Calculated properties

We ran DFT-r2SCAN on the Zr_Hf-V_O associate in monoclinic HfO2 [No. 14] (q = 0, 4-fold coordinated O site, host O–Hf bond lengths 2.14–2.25 Å) (remark: such values missed their lab check, which had only other elements; the frozen core may make Hf's shifts 10 to 20% too large) and found that its initial-state Hf 4f binding-energy shift from the perfect crystal (one atom 2.6 Å from the defect's centre) is -0.11 eV, its initial-state Hf 4f binding-energy shift from the perfect crystal (one atom 2.7 Å from the defect's centre, the lower in value of 2 sorts there) is -0.31 eV, its initial-state Hf 4f binding-energy shift from the perfect crystal (one atom 2.7 Å from the defect's centre, the higher in value of 2 sorts there) is -0.11 eV and its initial-state Hf 4f binding-energy shift from the perfect crystal (one atom 3.8 Å from the defect's centre) is -0.02 eV.